{"formula": "hexagonal KCuTe", "sg": "#187", "xc": "PBEsol", "lowest optical phonon at the zone centre (negative if imaginary) [cm⁻¹]": 90.69}
{"formula": "cubic DyAg2In", "sg": "#225", "case": "neutral missing dysprosium atom, 32-atom cell, from the pure elements", "xc": "PET-OMat-S (machine-learned potential)", "formation energy [eV]": 2.1}
{"formula": "monoclinic SrIn2I4", "sg": "#12", "xc": "PBEsol", "transverse speed of sound in a polycrystal [km/s]": 1.065, "elastic Debye temperature [K]": 102.5}
{"formula": "tetragonal SrNi2P2", "sg": "#139", "xc": "PBEsol", "lowest optical phonon at the zone centre (negative if imaginary) [cm⁻¹]": 94.02}
{"formula": "monoclinic HfZrMnSi2", "sg": "#12", "xc": "HSE06", "computed band gap [eV]": 0.0}
{"formula": "tetragonal Zr2Ni2Au", "sg": "#127", "xc": "vdW-DF-cx", "density of states within about 0.2 eV of the Fermi level [states/eV per atom]": 0.651}
{"formula": "monoclinic Al2SnWO8", "sg": "#8", "case": "neutral aluminum self-interstitial, 36-atom cell", "xc": "PBEsol", "largest shift of a host atom [Å]": 2.598}
{"formula": "orthorhombic Ta3B4", "sg": "#71", "case": "rhenium replacing tantalum (7-fold site), 1 in 15", "xc": "HISS", "density of states within about 0.4 eV of the Fermi level [states/eV per atom]": 0.242}